Simulation summary

cubic MgSiZn (F-43m)
functional: DFT (PBEsol)
single-crystal elastic constant C44: 36.70 GPa
direction-averaged ω_p: 3.902 eV
directionally averaged resistivity–mean free path product: 25.42 10⁻¹⁶ Ω m²
ν_VRH: 0.306
polycrystalline longitudinal sound velocity: 5.510 km/s
isotropic aggregate V_S: 2.914 km/s

In2GaSb3 (I-4m2)
functional: PET-OMAD-S (machine-learned potential)
single-crystal elastic constant C44: 29.81 GPa
ν_VRH: 0.286
calculated Vickers hardness (empirical relation): 3.342 GPa
polycrystalline longitudinal sound velocity: 3.612 km/s
isotropic aggregate V_S: 1.978 km/s
Debye temperature Θ_D from the average sound velocity: 205.7 K